Relaxed structures from a DFT study of an O vacancy near the interface of Hf0.5Zr0.5O2/SiO2 on Si(001)

They can include metastable forms and reference structures, such as a clean host or a free molecule. Learned potentials proposed many of the starting structures, and made any amorphous part.

A periodic cell (H8Hf34O259Si244Zr32), relaxed in HSE06:
577
Lattice="10.8885 10.8885 0 -10.8885 10.8885 0 1.0861 -0.355 38.0228" pbc="T T T"
O -2.58 8.115 0.22
O -8.045 13.614 0.164
O 2.842 13.614 0.166
O -2.579 19.003 0.219
Si -1.433 9.263 0.272
Si -6.866 14.735 0.298
Si 4.022 14.733 0.299
Si -1.432 20.152 0.27
Si 1.586 1.724 0.424
Si 1.998 7.051 0.384
Si -6.794 9.393 0.446
Si 4.094 9.391 0.445
Si 1.585 12.613 0.426
Si 2 17.941 0.381
Si -3.692 6.969 0.504
Si -3.692 17.858 0.504
Si -1.723 3.572 0.631
Si -3.393 12.683 0.588
Si 7.496 12.682 0.588
Si -1.723 14.461 0.631
Si 0.232 8.143 1.557
Si -8.074 10.943 1.639
Si 2.814 10.942 1.638
Si 0.233 19.031 1.556
Si 3.014 5.457 1.728
Si -2.419 10.901 1.725
Si 8.47 10.9 1.724
Si -5.23 13.665 1.673
Si 5.659 13.664 1.673
Si 3.014 16.346 1.727
Si -2.592 5.384 1.815
Si -5.265 8.188 1.757
Si 5.624 8.187 1.757
Si -2.591 16.273 1.815
Si 0.09 2.757 1.862
Si 0.089 13.646 1.863
Si -1.117 6.794 3.009
Si -9.378 9.533 3.011
Si 1.51 9.533 3.011
Si -6.634 12.269 2.995
Si 4.255 12.267 2.994
Si -1.116 17.683 3.009
Si 1.544 4.157 3.078
Si -6.564 6.8 3.137
Si 4.325 6.8 3.137
Si -3.87 9.57 3.058
Si 7.019 9.569 3.057
Si 1.543 15.046 3.077
Si -1.122 1.292 3.201
Si -3.982 4.107 3.17
Si -1.122 12.18 3.202
Si -3.982 14.996 3.17
Si -2.558 2.707 4.447
Si -7.996 8.19 4.397
Si -2.502 8.165 4.383
Si 2.893 8.19 4.396
Si -5.276 10.914 4.396
Si 5.612 10.913 4.395
Si -7.979 13.629 4.393
Si -2.558 13.596 4.447
Si 2.909 13.629 4.39
Si -2.502 19.052 4.383
Si -5.266 5.466 4.548
Si 0.195 5.487 4.451
Si 5.623 5.466 4.548
Si -10.653 10.835 4.507
Si 0.236 10.835 4.507
Si 0.195 16.375 4.451
Si 1.583 1.372 5.799
Si -1.178 4.093 5.783
Si 4.231 4.084 5.818
Si -3.854 6.837 5.814
Si 1.546 6.847 5.791
Si 7.035 6.836 5.815
Si -6.625 9.545 5.772
Si -1.175 9.5 5.808
Si 4.263 9.545 5.771
Si 9.713 9.499 5.808
Si -3.928 12.254 5.792
Si 1.583 12.262 5.798
Si 6.959 12.253 5.79
Si -1.178 14.981 5.784
Si 4.229 14.972 5.815
Si 1.545 17.734 5.792
Si 0.188 2.729 7.143
Si 2.885 5.475 7.148
Si -5.251 8.192 7.149
Si 5.636 8.192 7.149
Si -2.549 10.888 7.127
Si 8.337 10.887 7.126
Si 0.189 13.618 7.144
Si 2.885 16.361 7.148
Si -2.52 5.45 7.175
Si 0.182 8.161 7.177
Si -7.961 10.907 7.173
Si 2.927 10.908 7.171
Si -5.273 13.619 7.155
Si 5.612 13.618 7.151
Si -2.52 16.338 7.177
Si 0.181 19.047 7.178
Si -1.201 1.366 8.485
Si -3.917 4.086 8.508
Si 1.533 4.118 8.501
Si -6.621 6.812 8.502
Si -1.171 6.81 8.548
Si 4.265 6.815 8.504
Si -9.343 9.53 8.511
Si 1.542 9.536 8.511
Si -3.888 9.551 8.514
Si 6.997 9.551 8.514
Si -6.602 12.272 8.537
Si -1.199 12.255 8.489
Si 4.285 12.271 8.536
Si -3.913 14.975 8.515
Si 1.532 15.007 8.504
Si -1.174 17.7 8.551
Si 0.139 10.875 9.845
Si 11.029 10.873 9.837
Si 2.925 2.792 9.853
Si 0.181 5.444 9.898
Si 5.617 5.452 9.875
Si -7.965 8.18 9.874
Si -2.551 8.18 9.891
Si 2.919 8.187 9.872
Si 8.332 8.181 9.894
Si -5.225 10.914 9.882
Si 5.661 10.915 9.884
Si -2.564 13.601 9.874
Si 8.317 13.599 9.866
Si 2.922 13.675 9.852
Si 0.18 16.335 9.9
Si 5.617 16.337 9.873
Si 1.532 1.383 11.082
Si 1.528 12.276 11.093
Si -1.234 4.087 11.207
Si -3.932 6.819 11.23
Si 1.553 6.825 11.232
Si 6.946 6.825 11.238
Si -6.562 9.533 11.211
Si 4.316 9.543 11.215
Si -1.229 14.984 11.219
Si 1.554 17.71 11.237
Si 4.284 4.118 11.29
Si -1.214 9.543 11.279
Si 9.674 9.546 11.272
Si -3.896 12.253 11.299
Si 6.991 12.254 11.3
Si 4.282 14.999 11.285
Si 0.145 2.658 12.443
Si -7.95 10.977 12.409
Si 2.925 10.976 12.426
Si 0.151 13.558 12.462
Si -2.588 5.462 12.584
Si 2.936 5.535 12.63
Si -5.239 8.177 12.649
Si 0.181 8.17 12.594
Si -2.59 16.363 12.589
Si 2.93 16.402 12.63
Si 0.186 19.072 12.587
Si 5.633 8.191 12.654
Si -2.599 10.851 12.708
Si 8.3 10.86 12.705
Si -5.241 13.629 12.673
Si 5.636 13.623 12.674
Si 1.501 4.052 13.714
Si -9.252 9.613 13.753
Si 1.619 9.605 13.765
Si 1.506 14.938 13.762
Si -1.203 6.815 13.944
Si -6.64 12.207 13.933
Si -1.155 12.229 13.928
Si 4.23 12.217 13.949
Si 9.755 12.218 13.938
Si -1.206 17.73 13.936
Si -3.917 15.03 14.047
Si 6.974 15.014 14.037
Si 4.201 6.953 14.095
Si 4.219 17.808 14.069
Si -3.92 9.476 14.167
Si 6.96 9.5 14.152
Si 2.599 2.533 15.071
Si 0.01 5.182 15.072
Si 2.57 13.387 15.129
Si -0.001 16.101 15.075
Si 0.538 0.201 15.172
Si -2.199 2.973 15.197
Si -7.643 8.781 15.226
Si -5.825 10.407 15.238
Si 5.066 10.429 15.247
Si 0.481 11.068 15.16
Si -2.2 13.874 15.204
Si -5.084 5.751 15.345
Si 5.819 5.795 15.34
Si 3.229 8.831 15.273
Si -2.699 7.831 15.488
Si 8.196 7.885 15.471
O 1.535 1.416 15.604
O 1.497 12.258 15.609
O -1.081 4.085 15.674
O -1.087 14.996 15.673
O -3.884 6.758 15.799
O 7.033 6.791 15.783
H 0.798 5.809 16.155
H 0.77 16.754 16.153
O 3.038 3.338 16.412
O -2.724 13.098 16.544
O 8.129 13.1 16.529
O 2.992 14.091 16.528
O 0.205 10.256 16.559
H -5.547 10.836 16.639
H 5.362 10.86 16.643
O 0.305 21.168 16.579
O 5.071 16.238 16.745
O 2.464 19.55 16.694
O 5.1 5.434 16.755
O 2.465 8.801 16.76
O -2.028 8.082 16.974
O -2.034 19.082 16.953
Si 1.27 20.273 17.546
Si 1.19 9.436 17.573
O -4.437 14.451 17.903
Si 2.573 3.392 17.959
O -0.869 5.917 17.996
Si -3.043 13.641 18.034
Si 7.836 13.609 18.035
Si 2.464 14.314 18.039
O 6.432 14.411 17.963
O 1.007 15.061 18.028
O -0.974 16.891 17.969
O 1.05 3.988 18.076
Si 5.296 4.661 18.15
Si -1.13 7.501 18.204
O 0.298 8.253 18.214
Si 5.261 15.505 18.166
Si -1.163 18.483 18.195
O 0.297 19.175 18.223
O -1.687 3.487 18.502
O -1.686 14.427 18.502
O 3.807 4.218 18.644
Si -0.404 4.499 18.645
O -8.237 12.799 18.571
Si -0.455 15.502 18.625
O -8.92 10.269 18.706
O 3.775 15.058 18.683
O 1.719 10.383 18.772
O 2.233 12.936 18.821
O 7.473 12.386 18.998
O -3.431 12.453 19.032
O -4.996 5.564 19.321
O 5.934 5.569 19.329
Si -8.823 11.659 19.535
O -1.908 18.717 19.642
O -1.883 7.725 19.651
Si 1.772 11.696 19.741
O 0.562 1.263 19.916
O -4.049 10.07 19.981
O 6.652 10.094 20.016
O -0.171 4.74 20.216
O -1.542 11.247 20.236
Si -3.172 11.43 20.244
O -0.204 15.742 20.194
Si 7.536 11.442 20.292
O 9.128 11.137 20.478
Si -4.501 5.223 20.828
Si -4.492 16.103 20.842
O -7.943 11.505 20.874
O 2.839 11.503 20.946
Si -0.262 11.918 20.973
Si -0.498 1.027 21.085
O -3.049 4.584 21.096
O -3.05 15.448 21.12
Si -1.652 7.988 21.238
Si -1.683 18.916 21.241
Hf -4.816 8.839 21.307
Hf 6.01 8.823 21.354
O -4.489 6.703 21.512
O 6.389 6.693 21.527
O -5.579 15.067 21.488
O 5.315 15.074 21.497
O -0.47 8.947 21.566
O -0.485 19.843 21.607
O 3.288 5.778 21.729
O -3.558 11.99 21.7
O 7.09 12.108 21.683
O 3.301 16.676 21.711
Zr -1.153 4.474 21.841
O -0.668 13.328 21.799
Zr -1.137 15.362 21.828
O -0.851 2.414 21.915
O -6.672 8.266 21.93
O 4.164 8.255 21.942
O -1.52 6.598 22.111
O -2.981 8.58 22.073
O 7.875 8.61 22.076
O -1.557 17.502 22.076
O 2.882 3.17 22.21
O 1.576 7.695 22.205
O 2.888 14.064 22.232
O 1.615 18.621 22.164
Si 3.921 4.386 22.25
Si 3.924 15.284 22.253
O 0.157 0.289 22.371
Si 3.044 7.202 22.433
O 0.117 11.148 22.375
Si 3.077 18.11 22.404
O -5.414 10.293 22.586
O 5.406 10.3 22.628
Hf 3.177 11.934 22.842
Hf -7.719 11.957 22.787
Zr 0.734 20.131 23.14
O 0.413 4.789 23.185
Zr 0.705 9.234 23.152
O 0.42 15.704 23.172
O -8.26 9.996 23.294
O 2.596 9.971 23.338
Zr -3.277 6.656 23.368
Zr -3.273 17.55 23.368
Hf -4.24 11.757 23.55
Hf 6.604 11.762 23.581
O -5.944 12.824 23.566
O 4.926 12.854 23.629
O 1.614 1.834 23.75
O 1.614 12.715 23.754
O 3.875 4.602 23.906
O -4.398 5.041 23.873
Hf -0.425 12.451 23.928
O 3.866 15.521 23.904
O -4.394 15.931 23.873
Hf -0.428 1.564 23.979
O -2.013 4.886 23.976
O -2.428 12.949 23.996
O 8.432 12.886 24.046
O -2.003 15.8 23.963
O 3.368 7.216 24.102
O -4.974 7.632 24.103
O 5.897 7.632 24.094
Zr -6.406 9.226 24.144
O 3.382 18.126 24.078
Hf 1.87 3.839 24.223
Zr 4.458 9.214 24.183
Hf 1.87 14.733 24.208
O 0.597 7.845 24.719
O 0.616 18.738 24.695
Zr -0.44 6.034 24.78
O -2.14 7.458 24.835
O -0.25 10.67 24.79
O 10.658 10.655 24.792
Zr -0.432 16.935 24.775
O -2.137 18.359 24.833
O -4.604 10.187 24.918
O 6.264 10.175 24.94
Hf 5.065 5.942 25.043
Hf 5.066 16.841 25.04
O -7.141 11.24 25.099
O 3.736 11.235 25.116
Zr -3.341 14.54 25.067
Zr 7.53 14.525 25.073
O 0.144 3.075 25.309
O 0.139 13.97 25.286
O 1.41 5.493 25.495
O -4.261 12.598 25.541
O 1.416 16.39 25.487
O 6.601 12.589 25.584
Zr -6.311 13.103 25.736
Zr 4.564 13.111 25.781
O 2.742 3.014 25.942
O 2.728 13.916 25.934
O -5.272 14.927 25.983
O 5.609 14.933 25.983
Hf 2.168 7.332 26.068
O -7.158 8.798 26.055
O 3.72 8.787 26.087
Hf 2.18 18.229 26.054
O -4.161 6.286 26.382
O 6.727 6.29 26.375
O 3.782 6.058 26.569
O -2.238 9.766 26.586
O 8.648 9.769 26.584
O 3.785 16.958 26.564
O -1.076 6.009 26.659
O -1.072 16.904 26.653
Hf -2.559 7.591 26.841
Hf 8.329 7.597 26.839
Hf -0.331 10.468 26.833
Hf 10.56 10.453 26.836
Zr -4.031 10.655 26.803
Zr 6.855 10.654 26.814
O 1.491 0.79 26.916
O 1.287 9.139 26.93
O 1.488 11.688 26.92
O 1.3 20.024 26.921
O -2.88 3.762 26.972
Zr -7.832 10.492 26.952
Zr 3.043 10.488 26.973
O -2.876 14.657 26.972
O -0.923 1.479 27.125
O -0.923 12.381 27.124
Hf 0.955 2.726 27.215
Hf 0.944 13.626 27.19
O -6.144 11.804 27.374
O 4.728 11.792 27.4
O -4.346 8.825 27.618
O 6.547 8.821 27.627
Zr -4.365 15.829 27.95
Zr -4.369 4.938 27.952
O 1.918 6.89 28.107
O -0.907 7.923 28.107
O 1.918 17.778 28.097
O -0.897 18.823 28.095
O -3.593 12.049 28.225
O 7.294 12.041 28.241
O -0.476 3.931 28.264
O -0.474 14.828 28.259
O 2.27 3.777 28.386
O 2.266 14.661 28.379
Hf -1.989 13.415 28.458
Hf 8.897 13.407 28.456
O -5.954 14.576 28.52
O 4.933 14.559 28.508
Zr 3.38 5.487 28.56
O -2.842 6.182 28.606
Zr 3.371 16.372 28.551
O -2.837 17.077 28.6
Hf -0.909 5.872 28.821
Hf -0.904 16.769 28.812
O -5.666 6.415 28.91
O 5.228 6.421 28.912
O -8.087 9.717 28.934
O 2.788 9.72 28.95
O -0.256 10.341 28.927
O 10.644 10.341 28.928
Zr 0.836 8.526 29.05
Zr 0.85 19.415 29.045
Zr -5.262 12.791 29.258
Zr 5.624 12.783 29.27
O 0.937 1.876 29.431
O 0.925 12.767 29.441
Hf -5.098 8.348 29.452
Hf 5.793 8.35 29.46
O -3.574 14.365 29.478
O 7.315 14.361 29.48
O -5.466 10.48 29.694
O 5.421 10.48 29.706
O -7.131 12.404 29.951
O 3.752 12.403 29.962
O 0.201 6.943 30.194
O 0.203 17.838 30.187
Hf 2.375 2.973 30.277
O -1.623 12.768 30.342
O 9.276 12.768 30.34
Hf 2.368 13.86 30.272
O 2.915 5.104 30.444
O 2.911 15.993 30.436
O -3.497 8.227 30.453
O 7.396 8.225 30.457
Hf -7.26 10.375 30.581
Hf 3.626 10.375 30.592
Zr 0.008 11.384 30.655
Zr 10.905 11.385 30.653
O -1.321 4.666 30.826
O -1.321 15.555 30.822
O -6.448 8.494 30.969
O 4.439 8.493 30.976
O 0.909 9.368 30.965
O 0.927 20.259 30.96
O -5.026 13.403 31.327
O 5.863 13.401 31.332
Zr -2.952 14.145 31.484
Zr 7.938 14.145 31.484
O 1.99 0.866 31.672
O 1.076 3.695 31.73
O 1.983 11.748 31.678
O 1.076 14.586 31.731
Si -0.287 4.507 32.044
Si -3.155 8.428 32.016
Si 7.738 8.426 32.019
Si -0.287 15.399 32.042
O 3.524 3.388 32.139
O 3.522 14.279 32.135
O -3.789 4.951 32.173
Hf 0.292 7.872 32.222
O -3.79 15.84 32.172
Hf 0.297 18.764 32.219
O 2.421 7.223 32.34
O -1.695 7.868 32.27
O 2.424 18.113 32.334
O -1.689 18.758 32.27
O -3.398 9.973 32.395
O 7.495 9.972 32.397
O -0.989 11.016 32.371
O 9.905 11.011 32.367
Zr 2.535 5.193 32.549
Zr 2.535 16.083 32.545
Si -6.041 13.499 32.599
Si 4.843 13.499 32.6
O 0.364 5.823 32.698
O -3.06 12.614 32.717
O 7.836 12.611 32.713
O 0.364 16.716 32.693
O -4.352 7.615 32.846
O 6.54 7.614 32.849
O -7.647 9.855 32.767
O 3.238 9.853 32.774
O 4.765 5.976 33.042
Hf -6.804 7.97 33.031
Hf 4.083 7.969 33.036
Si -2.46 11.154 33.015
Si 8.435 11.151 33.013
O -6.606 12.021 32.979
O 4.275 12.021 32.981
O 4.764 16.864 33.038
Si -8.114 11.377 33.067
Si 2.767 11.374 33.072
O -1.085 3.606 33.166
Si -4.48 5.966 33.186
Si 6.409 5.966 33.187
O -1.086 14.498 33.165
O -5.45 14.216 33.939
O 5.435 14.215 33.94
O 0.308 8.722 34.017
O 0.312 19.611 34.015
O 1.944 0.793 34.383
O 1.94 11.679 34.389
O 2.461 5.241 34.504
O 2.461 16.131 34.5
O -3.678 5.857 34.6
O -2.62 10.972 34.635
O 8.276 10.973 34.635
O -3.676 16.744 34.601
Si -0.88 3.447 34.824
Si -0.88 14.336 34.822
O 3.439 7.65 34.898
O 3.441 18.54 34.893
O 0.641 2.888 35.176
O 0.641 13.778 35.176
O -1.609 7.466 35.342
O -2.071 13.401 35.341
O 8.816 13.402 35.343
O -1.607 18.354 35.34
O 3.498 2.537 35.425
O -1.24 4.915 35.384
O 3.497 13.423 35.427
O -1.239 15.803 35.385
Si -0.118 19.038 35.45
Si 1.972 1.949 35.53
Si 2.469 6.493 35.528
Si -0.12 8.15 35.452
Si 1.97 12.838 35.533
Si -5.768 13.692 35.465
Si 5.12 13.688 35.466
Si 2.471 17.383 35.524
Si -2.385 6.066 35.571
Si -3.061 12.149 35.649
Si 7.829 12.147 35.648
O -4.671 12.478 35.603
O 6.219 12.475 35.6
Si -2.384 16.955 35.571
O 0.961 7.009 35.818
O 0.964 17.898 35.816
O -0.081 9.224 36.701
O -5.452 14.687 36.719
O 5.437 14.683 36.719
O -0.08 20.112 36.699
O 1.882 1.253 36.99
O 2.887 5.922 36.99
O 1.879 12.143 36.993
O 2.892 16.812 36.986
O -3.013 6.004 37.067
O -3.012 16.893 37.066
O -2.731 11.7 37.154
O 8.157 11.698 37.154
H -0.163 3.638 37.321
H -5.061 9.615 37.26
H 5.825 9.611 37.258
H -0.163 14.526 37.321
O -6.795 7.912 37.994
O 4.092 7.91 37.996
